Computed values

InGaZnO4 quenched into the amorphous state at 270 K ps⁻¹, In atom (bonded to 5 O; to 6 O without the defect; 2.36 Å from the defect) at an O vacancy (charge +2; the missing O was bonded to 2 In and 2 Zn; nearest metals In at 2.4 Å, Zn at 2.4 Å, In at 2.4 Å, Zn at 2.5 Å and Zn at 3.2 Å) / HSE06 on r2SCAN geometries (remark: such values missed their lab check, which had only other elements; a learned potential made the glass) / ¹¹⁵In C_Q: -307 MHz